Relaxed structures from a DFT study of these cases:
- a 2-atom Bi cluster on bare ZrN(100)
- a single Bi adatom on bare ZrN(100)
- a 3-atom Bi cluster on bare ZrN(100)
- a 4-atom Bi cluster on bare ZrN(100)
- a 5-atom Bi cluster on bare ZrN(100)
- a 6-atom Bi cluster on bare ZrN(100)

They can include metastable forms and reference structures, such as a clean host or a free molecule. Learned potentials proposed many of the starting structures, and made any amorphous part.

A slab (Bi4N52Zr52), relaxed in r2SCAN+rVV10 with the first 52 atoms held:
108
Lattice="11.6696 0 0 0 11.6696 0 0 0 25.4" pbc="T T F"
N 0 0 2
Zr 2.244 0.449 2
N 4.488 0.898 2
Zr 6.732 1.346 2
N 8.977 1.795 2
Zr 11.221 2.244 2
N 1.795 2.693 2
Zr 4.04 3.142 2
N 6.284 3.591 2
Zr 8.528 4.04 2
N 10.772 4.488 2
Zr 1.346 4.937 2
N 3.591 5.386 2
Zr 5.835 5.835 2
N 8.079 6.284 2
Zr 10.323 6.732 2
N 0.898 7.181 2
Zr 3.142 7.63 2
N 5.386 8.079 2
Zr 7.63 8.528 2
N 9.874 8.977 2
Zr 0.449 9.425 2
N 2.693 9.874 2
Zr 4.937 10.323 2
N 7.181 10.772 2
Zr 9.425 11.221 2
Zr 0 0 4.289
N 2.244 0.449 4.289
Zr 4.488 0.898 4.289
N 6.732 1.346 4.289
Zr 8.977 1.795 4.289
N 11.221 2.244 4.289
Zr 1.795 2.693 4.289
N 4.04 3.142 4.289
Zr 6.284 3.591 4.289
N 8.528 4.04 4.289
Zr 10.772 4.488 4.289
N 1.346 4.937 4.289
Zr 3.591 5.386 4.289
N 5.835 5.835 4.289
Zr 8.079 6.284 4.289
N 10.323 6.732 4.289
Zr 0.898 7.181 4.289
N 3.142 7.63 4.289
Zr 5.386 8.079 4.289
N 7.63 8.528 4.289
Zr 9.874 8.977 4.289
N 0.449 9.425 4.289
Zr 2.693 9.874 4.289
N 4.937 10.323 4.289
Zr 7.181 10.772 4.289
N 9.425 11.221 4.289
Zr 2.245 0.435 6.579
N 4.485 0.898 6.615
Zr 6.732 1.347 6.587
N 8.98 1.795 6.615
Zr 11.22 2.258 6.579
N 1.791 2.702 6.643
Zr 4.034 3.151 6.582
N 6.284 3.594 6.615
Zr 8.537 4.045 6.582
N 10.775 4.495 6.647
Zr 1.337 4.979 6.585
N 3.584 5.389 6.647
Zr 5.821 5.834 6.579
N 8.088 6.288 6.642
Zr 10.365 6.742 6.585
N 0.898 7.181 6.631
Zr 3.1 7.621 6.585
N 5.377 8.075 6.642
Zr 7.644 8.528 6.579
N 9.881 8.974 6.647
Zr 0.458 9.383 6.585
N 2.69 9.867 6.647
Zr 4.928 10.318 6.582
N 7.181 10.768 6.614
Zr 9.431 11.212 6.582
N 0.004 11.66 6.643
Zr 11.664 0.017 8.8
Zr 4.49 0.893 8.786
Zr 8.975 1.8 8.786
Zr 1.801 2.676 8.801
Zr 6.279 3.589 8.786
N 1.349 4.933 8.758
Zr 8.062 6.278 8.801
N 10.319 6.73 8.758
N 3.146 7.632 8.758
Zr 5.403 8.084 8.801
N 0.447 9.43 8.758
Zr 7.186 10.774 8.786
N 2.238 0.445 8.91
N 6.732 1.346 8.929
N 11.227 2.248 8.91
N 4.03 3.142 8.908
N 8.528 4.049 8.908
Zr 10.786 4.509 8.899
Zr 3.57 5.401 8.9
N 5.831 5.841 8.911
N 7.634 8.521 8.91
Zr 9.895 8.962 8.899
Zr 2.679 9.853 8.899
N 4.937 10.313 8.908
N 9.435 11.221 8.908
Zr 0.898 7.181 9.422
Bi 11.388 5.41 11.891
Bi 2.669 6.002 11.891
Bi 10.795 8.361 11.891
Bi 2.077 8.953 11.891

A slab (Bi4N52Zr52), relaxed in r2SCAN+rVV10 with the first 52 atoms held:
108
Lattice="11.6696 0 0 0 11.6696 0 0 0 25.4" pbc="T T F"
N 0 0 2
Zr 2.244 0.449 2
N 4.488 0.898 2
Zr 6.732 1.346 2
N 8.977 1.795 2
Zr 11.221 2.244 2
N 1.795 2.693 2
Zr 4.04 3.142 2
N 6.284 3.591 2
Zr 8.528 4.04 2
N 10.772 4.488 2
Zr 1.346 4.937 2
N 3.591 5.386 2
Zr 5.835 5.835 2
N 8.079 6.284 2
Zr 10.323 6.732 2
N 0.898 7.181 2
Zr 3.142 7.63 2
N 5.386 8.079 2
Zr 7.63 8.528 2
N 9.874 8.977 2
Zr 0.449 9.425 2
N 2.693 9.874 2
Zr 4.937 10.323 2
N 7.181 10.772 2
Zr 9.425 11.221 2
Zr 0 0 4.289
N 2.244 0.449 4.289
Zr 4.488 0.898 4.289
N 6.732 1.346 4.289
Zr 8.977 1.795 4.289
N 11.221 2.244 4.289
Zr 1.795 2.693 4.289
N 4.04 3.142 4.289
Zr 6.284 3.591 4.289
N 8.528 4.04 4.289
Zr 10.772 4.488 4.289
N 1.346 4.937 4.289
Zr 3.591 5.386 4.289
N 5.835 5.835 4.289
Zr 8.079 6.284 4.289
N 10.323 6.732 4.289
Zr 0.898 7.181 4.289
N 3.142 7.63 4.289
Zr 5.386 8.079 4.289
N 7.63 8.528 4.289
Zr 9.874 8.977 4.289
N 0.449 9.425 4.289
Zr 2.693 9.874 4.289
N 4.937 10.323 4.289
Zr 7.181 10.772 4.289
N 9.425 11.221 4.289
Zr 2.241 0.451 6.577
N 4.493 0.893 6.646
Zr 6.738 1.333 6.565
Zr 11.222 2.238 6.571
N 1.791 2.689 6.605
Zr 4.037 3.149 6.586
N 6.286 3.591 6.63
Zr 8.521 4.053 6.569
N 10.768 4.492 6.643
Zr 1.351 4.93 6.585
N 3.597 5.395 6.614
Zr 5.846 5.858 6.58
Zr 10.295 6.757 6.572
Zr 3.157 7.633 6.569
Zr 7.628 8.529 6.576
N 9.872 8.97 6.647
Zr 0.434 9.421 6.561
Zr 4.971 10.311 6.576
N 7.177 10.771 6.646
Zr 9.401 11.18 6.585
N 8.975 1.792 6.657
N 8.082 6.287 6.672
N 0.898 7.182 6.653
N 5.386 8.086 6.676
N 2.694 9.873 6.653
N 11.662 11.661 6.655
N 10.379 6.694 8.749
N 7.621 8.518 8.747
N 4.88 10.358 8.749
N 9.455 11.271 8.748
Zr 4.488 0.902 8.817
N 6.726 1.354 8.847
Zr 8.969 1.785 8.829
Zr 1.802 2.695 8.781
Zr 6.273 3.603 8.788
Zr 10.77 4.481 8.815
Zr 3.586 5.381 8.786
Zr 0.888 7.171 8.818
N 0.459 9.419 8.848
Zr 2.7 9.871 8.819
Zr 11.667 11.661 8.83
N 2.241 0.435 8.913
N 11.213 2.242 8.899
N 4.046 3.143 8.936
N 8.521 4.021 8.87
N 1.34 4.939 8.919
N 5.848 5.853 8.929
N 3.127 7.625 8.867
Zr 8.087 6.3 8.958
Zr 5.401 8.089 8.959
Zr 9.854 8.975 9.013
Zr 7.184 10.756 9.016
Bi 9.534 7.159 11.549
Bi 5.626 9.766 11.546
Bi 9.058 10.668 11.498
Bi 7.777 8.762 13.435

A slab (Bi4N52Zr52), relaxed in RPBE with the first 52 atoms held:
108
Lattice="11.6696 0 0 0 11.6696 0 0 0 25.4" pbc="T T F"
N 0 0 2
Zr 2.244 0.449 2
N 4.488 0.898 2
Zr 6.732 1.346 2
N 8.977 1.795 2
Zr 11.221 2.244 2
N 1.795 2.693 2
Zr 4.04 3.142 2
N 6.284 3.591 2
Zr 8.528 4.04 2
N 10.772 4.488 2
Zr 1.346 4.937 2
N 3.591 5.386 2
Zr 5.835 5.835 2
N 8.079 6.284 2
Zr 10.323 6.732 2
N 0.898 7.181 2
Zr 3.142 7.63 2
N 5.386 8.079 2
Zr 7.63 8.528 2
N 9.874 8.977 2
Zr 0.449 9.425 2
N 2.693 9.874 2
Zr 4.937 10.323 2
N 7.181 10.772 2
Zr 9.425 11.221 2
Zr 0 0 4.289
N 2.244 0.449 4.289
Zr 4.488 0.898 4.289
N 6.732 1.346 4.289
Zr 8.977 1.795 4.289
N 11.221 2.244 4.289
Zr 1.795 2.693 4.289
N 4.04 3.142 4.289
Zr 6.284 3.591 4.289
N 8.528 4.04 4.289
Zr 10.772 4.488 4.289
N 1.346 4.937 4.289
Zr 3.591 5.386 4.289
N 5.835 5.835 4.289
Zr 8.079 6.284 4.289
N 10.323 6.732 4.289
Zr 0.898 7.181 4.289
N 3.142 7.63 4.289
Zr 5.386 8.079 4.289
N 7.63 8.528 4.289
Zr 9.874 8.977 4.289
N 0.449 9.425 4.289
Zr 2.693 9.874 4.289
N 4.937 10.323 4.289
Zr 7.181 10.772 4.289
N 9.425 11.221 4.289
Zr 2.244 0.436 6.621
N 4.485 0.898 6.642
Zr 6.732 1.347 6.627
N 8.979 1.796 6.642
Zr 11.221 2.257 6.621
Zr 4.034 3.151 6.624
N 6.283 3.594 6.642
Zr 8.537 4.045 6.623
Zr 1.338 4.978 6.627
Zr 5.822 5.835 6.621
Zr 10.364 6.741 6.627
N 0.898 7.181 6.641
Zr 3.101 7.622 6.627
Zr 7.643 8.528 6.621
Zr 0.457 9.384 6.627
Zr 4.928 10.318 6.624
N 7.181 10.769 6.642
Zr 9.431 11.212 6.624
N 1.792 2.704 6.668
N 10.776 4.497 6.676
N 3.583 5.39 6.676
N 8.09 6.287 6.668
N 5.375 8.075 6.668
N 9.882 8.972 6.677
N 2.689 9.866 6.676
N 0.004 11.658 6.668
Zr 4.49 0.892 8.841
Zr 8.974 1.801 8.841
Zr 6.278 3.589 8.841
N 1.345 4.947 8.836
N 10.332 6.733 8.837
N 3.132 7.629 8.836
N 0.45 9.416 8.837
Zr 7.186 10.774 8.841
Zr 11.663 0.018 8.851
Zr 1.801 2.675 8.851
Zr 8.06 6.278 8.851
Zr 5.404 8.085 8.851
N 2.237 0.445 8.995
N 6.732 1.347 9.006
N 11.228 2.248 8.995
N 4.028 3.142 8.991
N 8.527 4.05 8.99
Zr 10.787 4.51 8.958
Zr 3.569 5.401 8.957
N 5.831 5.842 8.995
N 7.634 8.521 8.995
Zr 9.896 8.961 8.958
Zr 2.678 9.853 8.957
N 4.938 10.312 8.991
N 9.436 11.221 8.99
Zr 0.898 7.181 9.549
Bi 11.368 5.383 12.057
Bi 2.697 5.982 12.059
Bi 10.768 8.381 12.059
Bi 2.097 8.981 12.058

A slab (Bi4N52Zr52), relaxed in PBEsol with the first 52 atoms held:
108
Lattice="11.6696 0 0 0 11.6696 0 0 0 25.4" pbc="T T F"
N 0 0 2
Zr 2.244 0.449 2
N 4.488 0.898 2
Zr 6.732 1.346 2
N 8.977 1.795 2
Zr 11.221 2.244 2
N 1.795 2.693 2
Zr 4.04 3.142 2
N 6.284 3.591 2
Zr 8.528 4.04 2
N 10.772 4.488 2
Zr 1.346 4.937 2
N 3.591 5.386 2
Zr 5.835 5.835 2
N 8.079 6.284 2
Zr 10.323 6.732 2
N 0.898 7.181 2
Zr 3.142 7.63 2
N 5.386 8.079 2
Zr 7.63 8.528 2
N 9.874 8.977 2
Zr 0.449 9.425 2
N 2.693 9.874 2
Zr 4.937 10.323 2
N 7.181 10.772 2
Zr 9.425 11.221 2
Zr 0 0 4.289
N 2.244 0.449 4.289
Zr 4.488 0.898 4.289
N 6.732 1.346 4.289
Zr 8.977 1.795 4.289
N 11.221 2.244 4.289
Zr 1.795 2.693 4.289
N 4.04 3.142 4.289
Zr 6.284 3.591 4.289
N 8.528 4.04 4.289
Zr 10.772 4.488 4.289
N 1.346 4.937 4.289
Zr 3.591 5.386 4.289
N 5.835 5.835 4.289
Zr 8.079 6.284 4.289
N 10.323 6.732 4.289
Zr 0.898 7.181 4.289
N 3.142 7.63 4.289
Zr 5.386 8.079 4.289
N 7.63 8.528 4.289
Zr 9.874 8.977 4.289
N 0.449 9.425 4.289
Zr 2.693 9.874 4.289
N 4.937 10.323 4.289
Zr 7.181 10.772 4.289
N 9.425 11.221 4.289
Zr 2.245 0.436 6.556
N 4.486 0.898 6.584
Zr 6.732 1.347 6.56
N 8.979 1.795 6.584
Zr 11.22 2.257 6.556
N 1.792 2.701 6.606
Zr 4.034 3.15 6.558
N 6.284 3.593 6.584
Zr 8.536 4.045 6.558
N 10.775 4.495 6.611
Zr 1.338 4.978 6.564
N 3.584 5.389 6.611
Zr 5.822 5.834 6.556
N 8.088 6.287 6.606
Zr 10.364 6.741 6.564
N 0.898 7.181 6.631
Zr 3.101 7.621 6.564
N 5.378 8.076 6.606
Zr 7.643 8.528 6.556
N 9.881 8.973 6.611
Zr 0.458 9.385 6.564
N 2.69 9.867 6.611
Zr 4.929 10.318 6.558
N 7.181 10.77 6.584
Zr 9.431 11.213 6.558
N 0.003 11.661 6.606
Zr 11.664 0.016 8.747
Zr 4.491 0.894 8.736
Zr 8.974 1.799 8.736
Zr 1.801 2.677 8.747
Zr 6.28 3.588 8.736
N 1.351 4.92 8.735
Zr 8.063 6.278 8.747
N 10.306 6.728 8.735
N 3.159 7.634 8.735
Zr 5.402 8.084 8.747
N 0.445 9.443 8.735
Zr 7.185 10.774 8.736
Zr 10.783 4.503 8.831
Zr 3.575 5.397 8.831
Zr 9.889 8.966 8.831
Zr 2.682 9.859 8.831
N 2.239 0.449 8.871
N 6.732 1.347 8.882
N 11.226 2.244 8.871
N 4.033 3.137 8.868
N 8.523 4.046 8.868
N 5.835 5.84 8.871
N 7.63 8.523 8.871
N 4.942 10.316 8.869
N 9.432 11.225 8.869
Zr 0.898 7.181 9.329
Bi 11.398 5.427 11.808
Bi 2.652 6.012 11.808
Bi 10.813 8.35 11.808
Bi 2.067 8.935 11.808

A slab (Bi4N52Zr52), relaxed in RPBE with the first 52 atoms held:
108
Lattice="11.6696 0 0 0 11.6696 0 0 0 25.4" pbc="T T F"
N 0 0 2
Zr 2.244 0.449 2
N 4.488 0.898 2
Zr 6.732 1.346 2
N 8.977 1.795 2
Zr 11.221 2.244 2
N 1.795 2.693 2
Zr 4.04 3.142 2
N 6.284 3.591 2
Zr 8.528 4.04 2
N 10.772 4.488 2
Zr 1.346 4.937 2
N 3.591 5.386 2
Zr 5.835 5.835 2
N 8.079 6.284 2
Zr 10.323 6.732 2
N 0.898 7.181 2
Zr 3.142 7.63 2
N 5.386 8.079 2
Zr 7.63 8.528 2
N 9.874 8.977 2
Zr 0.449 9.425 2
N 2.693 9.874 2
Zr 4.937 10.323 2
N 7.181 10.772 2
Zr 9.425 11.221 2
Zr 0 0 4.289
N 2.244 0.449 4.289
Zr 4.488 0.898 4.289
N 6.732 1.346 4.289
Zr 8.977 1.795 4.289
N 11.221 2.244 4.289
Zr 1.795 2.693 4.289
N 4.04 3.142 4.289
Zr 6.284 3.591 4.289
N 8.528 4.04 4.289
Zr 10.772 4.488 4.289
N 1.346 4.937 4.289
Zr 3.591 5.386 4.289
N 5.835 5.835 4.289
Zr 8.079 6.284 4.289
N 10.323 6.732 4.289
Zr 0.898 7.181 4.289
N 3.142 7.63 4.289
Zr 5.386 8.079 4.289
N 7.63 8.528 4.289
Zr 9.874 8.977 4.289
N 0.449 9.425 4.289
Zr 2.693 9.874 4.289
N 4.937 10.323 4.289
Zr 7.181 10.772 4.289
N 9.425 11.221 4.289
Zr 2.245 0.451 6.619
Zr 6.737 1.335 6.611
Zr 11.221 2.241 6.611
N 1.794 2.694 6.63
Zr 4.041 3.149 6.625
N 6.286 3.591 6.649
Zr 8.521 4.054 6.612
Zr 1.351 4.935 6.625
N 3.596 5.392 6.638
Zr 5.844 5.854 6.625
Zr 10.3 6.752 6.616
Zr 3.157 7.633 6.611
Zr 7.627 8.526 6.615
Zr 0.434 9.422 6.605
Zr 4.966 10.312 6.62
Zr 9.404 11.187 6.641
N 4.493 0.893 6.665
N 8.977 1.791 6.668
N 10.769 4.495 6.66
N 8.081 6.288 6.697
N 0.897 7.183 6.671
N 5.388 8.084 6.7
N 9.87 8.97 6.682
N 2.696 9.873 6.667
N 7.178 10.769 6.682
N 11.661 11.663 6.663
Zr 1.801 2.694 8.833
Zr 6.278 3.602 8.84
Zr 3.588 5.383 8.84
N 7.622 8.517 8.823
Zr 4.486 0.908 8.86
N 6.73 1.352 8.948
Zr 8.97 1.795 8.856
Zr 10.775 4.475 8.854
N 10.369 6.705 8.85
Zr 0.897 7.175 8.858
N 0.454 9.424 8.947
Zr 2.692 9.873 8.854
N 4.894 10.355 8.854
N 9.448 11.257 8.897
Zr 0.006 11.668 8.856
N 2.241 0.442 9.001
N 11.218 2.244 8.988
N 4.046 3.144 9.012
N 8.526 4.022 8.967
N 1.345 4.937 8.999
N 5.843 5.846 9.014
Zr 8.086 6.293 9
N 3.127 7.627 8.963
Zr 5.395 8.085 9.001
Zr 9.85 8.973 9.032
Zr 7.183 10.75 9.034
Bi 9.485 7.151 11.729
Bi 5.642 9.706 11.731
Bi 8.884 10.413 11.815
Bi 7.604 8.49 13.746

A slab (Bi4N52Zr52), relaxed in PBEsol with the first 52 atoms held:
108
Lattice="11.6696 0 0 0 11.6696 0 0 0 25.4" pbc="T T F"
N 0 0 2
Zr 2.244 0.449 2
N 4.488 0.898 2
Zr 6.732 1.346 2
N 8.977 1.795 2
Zr 11.221 2.244 2
N 1.795 2.693 2
Zr 4.04 3.142 2
N 6.284 3.591 2
Zr 8.528 4.04 2
N 10.772 4.488 2
Zr 1.346 4.937 2
N 3.591 5.386 2
Zr 5.835 5.835 2
N 8.079 6.284 2
Zr 10.323 6.732 2
N 0.898 7.181 2
Zr 3.142 7.63 2
N 5.386 8.079 2
Zr 7.63 8.528 2
N 9.874 8.977 2
Zr 0.449 9.425 2
N 2.693 9.874 2
Zr 4.937 10.323 2
N 7.181 10.772 2
Zr 9.425 11.221 2
Zr 0 0 4.289
N 2.244 0.449 4.289
Zr 4.488 0.898 4.289
N 6.732 1.346 4.289
Zr 8.977 1.795 4.289
N 11.221 2.244 4.289
Zr 1.795 2.693 4.289
N 4.04 3.142 4.289
Zr 6.284 3.591 4.289
N 8.528 4.04 4.289
Zr 10.772 4.488 4.289
N 1.346 4.937 4.289
Zr 3.591 5.386 4.289
N 5.835 5.835 4.289
Zr 8.079 6.284 4.289
N 10.323 6.732 4.289
Zr 0.898 7.181 4.289
N 3.142 7.63 4.289
Zr 5.386 8.079 4.289
N 7.63 8.528 4.289
Zr 9.874 8.977 4.289
N 0.449 9.425 4.289
Zr 2.693 9.874 4.289
N 4.937 10.323 4.289
Zr 7.181 10.772 4.289
N 9.425 11.221 4.289
Zr 6.737 1.336 6.549
Zr 0.437 9.421 6.546
Zr 2.244 0.449 6.555
N 4.494 0.893 6.607
N 8.978 1.791 6.608
Zr 11.222 2.241 6.551
N 1.794 2.692 6.577
Zr 4.039 3.147 6.559
N 6.285 3.591 6.591
Zr 8.522 4.05 6.551
N 10.768 4.494 6.604
Zr 1.35 4.934 6.561
N 3.595 5.391 6.582
Zr 5.843 5.853 6.56
N 8.081 6.288 6.631
Zr 10.301 6.753 6.56
N 0.896 7.182 6.61
Zr 3.153 7.633 6.552
N 5.387 8.084 6.634
Zr 7.627 8.527 6.552
N 9.871 8.969 6.609
N 2.696 9.874 6.609
Zr 4.965 10.313 6.562
N 7.177 10.77 6.61
Zr 9.403 11.184 6.577
N 11.662 11.663 6.605
Zr 1.801 2.694 8.732
Zr 6.279 3.601 8.737
Zr 3.588 5.386 8.737
N 7.617 8.511 8.72
Zr 4.491 0.901 8.76
N 6.729 1.356 8.833
Zr 8.97 1.79 8.756
Zr 10.772 4.481 8.756
N 10.376 6.696 8.753
Zr 0.891 7.177 8.761
N 3.127 7.626 8.849
N 0.458 9.425 8.833
Zr 2.697 9.873 8.757
N 4.885 10.359 8.753
N 9.454 11.265 8.782
Zr -0.001 11.663 8.756
N 2.242 0.442 8.876
N 11.219 2.244 8.868
N 4.044 3.144 8.882
N 8.525 4.022 8.851
N 1.344 4.936 8.877
N 5.84 5.843 8.889
Zr 8.078 6.297 8.865
Zr 5.402 8.08 8.868
Zr 9.851 8.973 8.897
Zr 7.184 10.752 8.899
Bi 9.486 7.212 11.507
Bi 5.692 9.737 11.506
Bi 8.887 10.414 11.576
Bi 7.63 8.538 13.494

A slab (Bi5N52Zr52), relaxed in r2SCAN+rVV10 with the first 52 atoms held:
109
Lattice="11.6696 0 0 0 11.6696 0 0 0 25.4" pbc="T T F"
N 0 0 2
Zr 2.244 0.449 2
N 4.488 0.898 2
Zr 6.732 1.346 2
N 8.977 1.795 2
Zr 11.221 2.244 2
N 1.795 2.693 2
Zr 4.04 3.142 2
N 6.284 3.591 2
Zr 8.528 4.04 2
N 10.772 4.488 2
Zr 1.346 4.937 2
N 3.591 5.386 2
Zr 5.835 5.835 2
N 8.079 6.284 2
Zr 10.323 6.732 2
N 0.898 7.181 2
Zr 3.142 7.63 2
N 5.386 8.079 2
Zr 7.63 8.528 2
N 9.874 8.977 2
Zr 0.449 9.425 2
N 2.693 9.874 2
Zr 4.937 10.323 2
N 7.181 10.772 2
Zr 9.425 11.221 2
Zr 0 0 4.289
N 2.244 0.449 4.289
Zr 4.488 0.898 4.289
N 6.732 1.346 4.289
Zr 8.977 1.795 4.289
N 11.221 2.244 4.289
Zr 1.795 2.693 4.289
N 4.04 3.142 4.289
Zr 6.284 3.591 4.289
N 8.528 4.04 4.289
Zr 10.772 4.488 4.289
N 1.346 4.937 4.289
Zr 3.591 5.386 4.289
N 5.835 5.835 4.289
Zr 8.079 6.284 4.289
N 10.323 6.732 4.289
Zr 0.898 7.181 4.289
N 3.142 7.63 4.289
Zr 5.386 8.079 4.289
N 7.63 8.528 4.289
Zr 9.874 8.977 4.289
N 0.449 9.425 4.289
Zr 2.693 9.874 4.289
N 4.937 10.323 4.289
Zr 7.181 10.772 4.289
N 9.425 11.221 4.289
Zr 2.233 0.445 6.58
Zr 6.745 1.334 6.563
Zr 11.22 2.228 6.577
N 1.793 2.696 6.609
Zr 4.041 3.141 6.583
Zr 8.526 4.054 6.569
N 10.767 4.497 6.641
Zr 1.341 4.946 6.576
N 3.59 5.386 6.612
Zr 5.842 5.838 6.575
N 8.082 6.293 6.646
Zr 10.314 6.778 6.576
N 0.892 7.188 6.636
Zr 3.13 7.629 6.575
N 5.395 8.087 6.635
Zr 7.672 8.539 6.575
N 9.873 8.979 6.628
Zr 0.406 9.418 6.582
N 2.683 9.871 6.644
Zr 4.948 10.326 6.576
Zr 9.428 11.181 6.593
N 4.494 0.898 6.661
N 8.976 1.791 6.683
N 6.289 3.582 6.652
N 7.183 10.766 6.667
N 11.662 11.659 6.65
N 10.339 6.729 8.745
N 6.731 1.335 8.757
Zr 1.78 2.692 8.782
Zr 6.273 3.659 8.847
Zr 10.781 4.487 8.797
Zr 3.577 5.389 8.784
Zr 5.364 8.06 8.791
N 7.63 8.525 8.758
N 0.452 9.425 8.757
Zr 2.705 9.871 8.801
N 9.406 11.222 8.772
N 2.249 0.438 8.929
Zr 4.438 0.895 8.852
Zr 9.02 1.826 8.872
N 11.205 2.244 8.921
N 4.026 3.153 8.88
N 8.541 4.062 8.85
N 1.339 4.941 8.91
N 5.837 5.841 8.923
Zr 8.103 6.304 8.9
Zr 0.887 7.195 8.889
N 3.135 7.64 8.913
N 4.941 10.308 8.881
Zr 11.664 11.641 8.895
Zr 7.21 10.716 8.954
Zr 9.887 8.961 9.432
Bi 6.748 1.43 11.073
Bi 8.799 7.026 11.871
Bi 0.03 7.776 11.879
Bi 8.107 9.976 11.949
Bi 11.032 10.716 11.897

A slab (Bi5N52Zr52), relaxed in r2SCAN+rVV10 with the first 52 atoms held:
109
Lattice="11.6696 0 0 0 11.6696 0 0 0 25.4" pbc="T T F"
N 0 0 2
Zr 2.244 0.449 2
N 4.488 0.898 2
Zr 6.732 1.346 2
N 8.977 1.795 2
Zr 11.221 2.244 2
N 1.795 2.693 2
Zr 4.04 3.142 2
N 6.284 3.591 2
Zr 8.528 4.04 2
N 10.772 4.488 2
Zr 1.346 4.937 2
N 3.591 5.386 2
Zr 5.835 5.835 2
N 8.079 6.284 2
Zr 10.323 6.732 2
N 0.898 7.181 2
Zr 3.142 7.63 2
N 5.386 8.079 2
Zr 7.63 8.528 2
N 9.874 8.977 2
Zr 0.449 9.425 2
N 2.693 9.874 2
Zr 4.937 10.323 2
N 7.181 10.772 2
Zr 9.425 11.221 2
Zr 0 0 4.289
N 2.244 0.449 4.289
Zr 4.488 0.898 4.289
N 6.732 1.346 4.289
Zr 8.977 1.795 4.289
N 11.221 2.244 4.289
Zr 1.795 2.693 4.289
N 4.04 3.142 4.289
Zr 6.284 3.591 4.289
N 8.528 4.04 4.289
Zr 10.772 4.488 4.289
N 1.346 4.937 4.289
Zr 3.591 5.386 4.289
N 5.835 5.835 4.289
Zr 8.079 6.284 4.289
N 10.323 6.732 4.289
Zr 0.898 7.181 4.289
N 3.142 7.63 4.289
Zr 5.386 8.079 4.289
N 7.63 8.528 4.289
Zr 9.874 8.977 4.289
N 0.449 9.425 4.289
Zr 2.693 9.874 4.289
N 4.937 10.323 4.289
Zr 7.181 10.772 4.289
N 9.425 11.221 4.289
Zr 2.231 0.442 6.562
Zr 6.773 1.322 6.589
Zr 11.196 2.204 6.589
N 1.785 2.684 6.64
Zr 4.04 3.147 6.575
N 6.292 3.581 6.639
Zr 8.535 4.026 6.561
Zr 1.352 4.936 6.575
N 3.591 5.386 6.597
Zr 5.829 5.836 6.575
Zr 10.316 6.746 6.562
N 0.889 7.191 6.64
Zr 3.14 7.624 6.575
N 5.396 8.087 6.639
Zr 7.655 8.568 6.589
Zr 0.409 9.45 6.589
Zr 4.951 10.33 6.562
Zr 9.426 11.221 6.569
N 0.001 0 6.658
N 4.491 0.899 6.654
N 8.977 1.796 6.658
N 10.773 4.486 6.654
N 8.078 6.286 6.653
N 9.874 8.976 6.658
N 2.691 9.873 6.653
N 7.181 10.773 6.658
N 9.426 11.221 8.732
N 2.257 0.446 8.849
Zr 4.49 0.9 8.812
N 6.667 1.39 8.78
N 11.264 2.31 8.778
Zr 1.808 2.7 8.808
Zr 6.277 3.603 8.806
N 8.529 4.053 8.849
Zr 10.775 4.487 8.813
Zr 3.591 5.386 8.776
Zr 8.075 6.285 8.81
N 10.321 6.719 8.849
Zr 0.904 7.17 8.807
Zr 5.374 8.072 8.805
N 7.587 8.462 8.781
N 0.514 9.383 8.78
Zr 2.692 9.87 8.811
N 4.924 10.325 8.85
N 4.042 3.133 8.919
N 1.337 4.935 8.918
N 5.843 5.837 8.921
N 3.139 7.639 8.92
Zr 8.978 1.775 9.02
Zr 9.871 8.998 9.018
Zr 7.203 10.774 9.018
Zr 11.649 11.666 9.021
Bi 7.415 0.888 11.521
Bi 10.766 1.569 11.515
Bi 8.093 9.22 11.528
Bi 11.433 9.881 11.522
Bi 9.431 11.232 13.499
